Computed values

With the Wannier-Mott model (on r2SCAN's masses and permittivity), we obtain for LiGaSe2 (space group Pna21) (remark: by the Wannier-Mott model) a computed electron–hole binding energy counted in the optical gap E$_{opt}$ of 0.09 eV. Calculations on ordered Mg$_{0.25}$Hg$_{0.75}$S (space group P$\bar{4}$3m) with the Wannier-Mott model (on r2SCAN's masses and permittivity) (remark: by the Wannier-Mott model) yield a computed electron–hole binding energy counted in the optical gap E$_{opt}$ of 0.02 eV. With the Wannier-Mott model (on r2SCAN's masses and permittivity), we obtain for In2GeSe (space group I-42d) (remark: by the Wannier-Mott model) a computed electron–hole binding energy counted in the optical gap E$_{opt}$ of 0.00 eV. Calculations on Tl$_{2}$SnO$_{3}$ (space group Pnma) with the Wannier-Mott model (on r2SCAN's masses and permittivity) (remark: by the Wannier-Mott model) yield a computed electron–hole binding energy counted in the optical gap E$_{opt}$ of 0.10 eV. Calculations on Hg$_{2}$BeTe$_{3}$ (space group Cmc2$_{1}$) with the Wannier-Mott model (on r2SCAN's masses and permittivity) (remark: by the Wannier-Mott model) yield a computed electron–hole binding energy counted in the optical gap E$_{opt}$ of 0.01 eV. With the Wannier-Mott model (on r2SCAN's masses and permittivity), we obtain for chalcopyrite CuBS$_{2}$ (remark: by the Wannier-Mott model) a computed electron–hole binding energy counted in the optical gap E$_{opt}$ of 0.06 eV. Calculations on AlGeSe (space group R$\bar{3}$m) with the Wannier-Mott model (on r2SCAN's masses and permittivity) (remark: by the Wannier-Mott model) yield a computed electron–hole binding energy counted in the optical gap E$_{opt}$ of 0.02 eV. Calculations on ordered Mg$_{0.2}$Zn$_{0.8}$Se (space group P3m1) with the Wannier-Mott model (on r2SCAN's masses and permittivity) (remark: by the Wannier-Mott model) yield a computed electron–hole binding energy counted in the optical gap E$_{opt}$ of 0.04 eV. With the Wannier-Mott model (on r2SCAN's masses and permittivity), we obtain for KGaTe$_{2}$ (space group I$\bar{4}$2d) (remark: by the Wannier-Mott model) a computed electron–hole binding energy counted in the optical gap E$_{opt}$ of 0.07 eV. Calculations on ordered Mg$_{0.75}$Zn$_{0.25}$Te (space group P$\bar{4}$3m) with the Wannier-Mott model (on r2SCAN's masses and permittivity) (remark: by the Wannier-Mott model) yield a computed electron–hole binding energy counted in the optical gap E$_{opt}$ of 0.06 eV. With the Wannier-Mott model (on r2SCAN's masses and permittivity), we obtain for BaSn$_{3}$O$_{4}$ (space group P$\bar{6}$2c) (remark: by the Wannier-Mott model) a computed electron–hole binding energy counted in the optical gap E$_{opt}$ of 0.15 eV. With the Wannier-Mott model (on r2SCAN's masses and permittivity), we obtain for MgCd$_{2}$S$_{3}$ (space group Cmc2$_{1}$) (remark: by the Wannier-Mott model) a computed electron–hole binding energy counted in the optical gap E$_{opt}$ of 0.10 eV. With the Wannier-Mott model (on r2SCAN's masses and permittivity), we obtain for ordered Mg$_{0.2}$Cd$_{0.8}$O (space group I$\bar{4}$) (remark: by the Wannier-Mott model) a computed electron–hole binding energy counted in the optical gap E$_{opt}$ of 0.06 eV. With the Wannier-Mott model (on r2SCAN's masses and permittivity), we obtain for BaSnS$_{2}$ (space group P2$_{1}$/c) (remark: by the Wannier-Mott model) a computed electron–hole binding energy counted in the optical gap E$_{opt}$ of 0.15 eV. Calculations on Mg$_{2}$HgZnS$_{4}$ (space group I$\bar{4}$2m) with the Wannier-Mott model (on r2SCAN's masses and permittivity) (remark: by the Wannier-Mott model) yield a computed electron–hole binding energy counted in the optical gap E$_{opt}$ of 0.08 eV.